Simulation summary

MnPa6Cl15 (Fmm2) by HSE06 → theoretical band gap 0.77 eV
C$_2$HAg$_2$ClN$_2$S$_2$ (P2$_1$/c) by HSE06 → theoretical band gap 3.21 eV